First-principles data

rhombohedral AgAl$_4$ (R-3m) by PBEsol => resistivity from phonons at 300 K (in the basal plane) 4.835 μΩ cm, resistivity from phonons at 300 K (along c) 5.502 μΩ cm, electron-phonon coupling constant λ 0.376, electrons' mean free path at 300 K 17.31 nm
trigonal S$_2$Se$_2$SnTa (P3m1) by r2SCAN+D3(BJ) (remark: without LO-TO splitting) => top optical phonon 363 cm-1
orthorhombic F$_2$OTe (Pca2$_1$) by DD-r2SCANH+SOC => calculated band gap 5.48 eV
Ta2WN3 (R32) by PBEsol => calculated band gap 0.00 eV
cubic InNiPdTi (F-43m) by PBEsol => lowest optical phonon at the zone centre (negative if imaginary) 91.15 cm⁻¹
monoclinic S$_2$Sb (C2/m), (001)-plane biaxial strain: +1% by PET-MAD-S 1.6+D3(BJ) (machine-learned potential) => volume 23.5 Å³/atom
cubic IrNb$_6$Pt (Pm-3) by HSE06 => energy of formation -0.53 eV/atom
AlPt (P4/mmm) by LDA => density of states within about 0.4 eV of the Fermi level 0.343 states/eV per atom